r2SCAN with HSE06 band edges gives an O-on-F antisite defect in LiHo3Ge2O8F2 in #15 a zero-phonon transition energy for electron capture by the q = 0 defect of 4.08 eV, a Franck–Condon shift for electron capture at charge 0 of 1.57 eV, an average phonon energy for electron capture in charge state 0 of 45 meV, a peak photon energy emitted if electron capture by the 0 charge state is radiative of 2.51 eV and a free-to-bound emission linewidth at 300 K (electron capture in charge state 0) of 0.75 eV.
r2SCAN with HSE06 band edges gives Si vacancy in Ga2SiS in I-42d (remark: further charges may be stable) a zero-phonon line (ZPL) for hole capture at q = -1 of 1.11 eV.
r2SCAN+rVV10 with HSE06 band edges predicts that a H vacancy in alpha-Hf(HPO4)2·H2O (site 4e at 0.33 0.77 0.33) has a zero-phonon transition energy for electron capture by the q = 0 defect of 5.34 eV, a Franck–Condon shift for electron capture at charge 0 of 1.53 eV, an average phonon energy for electron capture in charge state 0 of 113 meV, a classical barrier height Eb for radiationless electron capture at defect charge 0 of 2.37 eV, a peak photon energy emitted if electron capture by the 0 charge state is radiative of 3.81 eV and a free-to-bound emission linewidth at 300 K (electron capture in charge state 0) of 0.99 eV.
r2SCAN with HSE06 band edges gives a W atom occupying a Nb lattice site in scheelite lanthanum niobate a zero-phonon line (ZPL) for hole capture at q = 0 of 4.49 eV, a Franck–Condon shift for hole capture at charge 0 of 1.06 eV, an average phonon energy for hole capture in charge state 0 of 82 meV, a lower bound on the Huang–Rhys factor S for hole capture in charge state 0 of 13.0, a classical NMP hole-capture barrier (initial charge state 0) of 2.76 eV and a free-to-bound emission peak (radiative hole capture, initial q = 0) of 3.42 eV.
r2SCAN with HSE06 band edges predicts that a Ho atom occupying a Na lattice site in RbNa2TmF6 in #146 (site 3a at 0 0 0.22) has a zero-phonon line (ZPL) for hole capture at q = +1 of 6.94 eV, a Franck–Condon shift for hole capture at charge +1 of 1.77 eV, an average phonon energy for hole capture in charge state +1 of 33 meV, a lower bound on the Huang–Rhys factor S for hole capture in charge state +1 of 53.1, a classical NMP hole-capture barrier (initial charge state +1) of 3.79 eV and a free-to-bound emission peak (radiative hole capture, initial q = +1) of 5.17 eV.
r2SCAN with HSE06 band edges gives V on Al's site in Al4SnO7 in Pmn21 (site 4b at 0.24 0.67 0.01) a zero-phonon transition energy for electron capture by the q = +1 defect of 2.72 eV, a Franck–Condon shift for electron capture at charge +1 of 1.65 eV, an average phonon energy for electron capture in charge state +1 of 64 meV, a classical barrier height Eb for radiationless electron capture at defect charge +1 of 0.17 eV, a peak photon energy emitted if electron capture by the +1 charge state is radiative of 1.06 eV and a free-to-bound emission linewidth at 300 K (electron capture in charge state +1) of 0.83 eV.
r2SCAN with HSE06 band edges predicts that a La atom occupying a Ba lattice site in BABF (BaAl(BO3)F2) in #190 (remark: further charges may be stable) has a zero-phonon line (ZPL) for hole capture at q = -1 of 7.07 eV, a Franck–Condon shift for hole capture at charge -1 of 1.70 eV, an average phonon energy for hole capture in charge state -1 of 83 meV, a classical NMP hole-capture barrier (initial charge state -1) of 4.26 eV, a free-to-bound emission peak (radiative hole capture, initial q = -1) of 5.38 eV and an emission bandwidth at 300 K for hole capture by a center of charge -1 of 0.92 eV.
r2SCAN with HSE06 band edges gives O vacancy in NbO2 in P21/c (site 4e at 0.12 0.73 0.4) a zero-phonon line (ZPL) for hole capture at q = 0 of 0.69 eV.